Simulation summary

the gas-phase dissociation Ti(NEt2)4⁻ → Ti(NEt2)3 + NEt2⁻ | ωB97M-V//ωB97X-D3(BJ) (remark: not checked against measurements) | 0 K dissociation energy: 3.23 eV
gas-phase dissociation Co(CO)(NO)(NMe3)⁺ → Co(CO)(NMe3) + NO⁺ | ωB97M-V//ωB97X-D3(BJ) (remark: not checked against measurements; spin-contaminated) | 0 K dissociation energy: 4.65 eV